We ran DFT-HSE06 on Na2TiN2 (space group P-3m1) and found that its volume is 15 Å³/atom. We ran DFT-HSE06 on Ac2HfN2Te2 (space group I4/mmm) and found that its volume is 24 Å³/atom. When SiP2O6F2 (space group P-3) is calculated with HSE06+D3, the computed smallest direct gap is 8.746 eV. We ran DFT-PBEsol on tetragonal lanthanum vanadate (space group I41/amd) (biaxially strained by +0.75% in the (001) plane) and found that its energy relative to the unstrained cell is 0.809 meV/atom and its mean in-plane stress, positive in tension is 1.405 GPa. We ran DFT-HSE06 on BaAg2SiS3Se (space group Cmc21) and found that its energy of formation is -1.0 eV/atom. We ran DFT-PBEsol on CrFe5Pd2 (space group I4/mmm) (at the lattice parameters of CrFe5Cu2) (remark: doubtful) and found that its density of states within about 0.2 eV of the Fermi level is 0.858 states/eV per atom, its spin polarisation near the Fermi level is -7.85 %, its largest spin moment on one atom is 1.697 μB, its magnetocrystalline anisotropy (positive for an easy axis) is 0.080 meV/atom, its magnetocrystalline anisotropy per volume (positive for an easy axis) is 1.175 MJ/m³ and its orbital moment of the most magnetic element is 0.037 μB. We ran mBJ on AuCl3 (gold trichloride) (space group P21/c) (+4.5% shear deformation between [001] and [010]) and found that its onset of strong absorption (10 per μm) is 2.287 eV, its reflectance at 589 nm is 20.62 %, its refractive index at 589 nm is 2.653, its extinction coefficient at 589 nm is 0.153, its refractive index at 193 nm is 1.488 and its extinction coefficient at 193 nm is 0.156. When Y3PtCd2 (space group P-3m1) is calculated with TASK, the computed band gap is 0.0 eV. When calcite-type ferric borate (+1% strain applied along the [0001] axis) is calculated with r2SCAN+rVV10, the largest spin moment on one atom is 4.110 μB. In experiments on unstrained FeBO3 (R-3c), the ordered moment is 4.7 μB (for Fe, 77 K). When Pt4Ag3Sn (space group I4/mmm) (biaxially strained by +1.2% in the (110) plane) is calculated with DFT-r2SCAN, the volume is 17 Å³/atom. When Ba2SnO2Se2 (space group P21/m) is calculated with HSEsol, the onset of strong absorption (10 per μm) is 3.456 eV, the reflectance at 589 nm is 16.24 %, the refractive index at 589 nm is 2.350, the extinction coefficient at 589 nm is 0.000, the refractive index at 193 nm is 2.332 and the extinction coefficient at 193 nm is 1.589. We ran DFT-r2SCAN on Lu5BiSe4 (space group Immm) (on the lattice of Sc5BiSe4) and found that its density of states within about 0.2 eV of the Fermi level is 0.380 states/eV per atom, its shear modulus (Hill average) is 45.30 GPa, its Young's modulus (Hill average) is 120.2 GPa, its Poisson's ratio (Hill average) is 0.327, its longitudinal speed of sound in a polycrystal is 4.061 km/s and its transverse speed of sound in a polycrystal is 2.058 km/s. When VFePdNi (space group P2/m) (at the lattice parameters of MnFePdNi) is calculated with DFT-PBEsol, the bulk modulus is 185 GPa. When Fe3RhSi4 (space group R3) is calculated with HSE12s (remark: doubtful), the volume is 13 Å³/atom. We ran DFT-HSE06 on CdInN (space group P4/nmm) and found that its density of states within about 0.2 eV of the Fermi level is 0.108 states/eV per atom. We ran PET-OMat-S (machine-learned potential) on Al7P2BiSb4 (space group R3m) and found that its bulk modulus is 52 GPa.